At the AM05 level, TiVO4 (space group I-4m2) (remark: doubtful: it includes the strain energy of another functional's geometry) shows an energy of mixing from TiO2 and VO2 in the I41/amd structure of 21.97 meV/atom.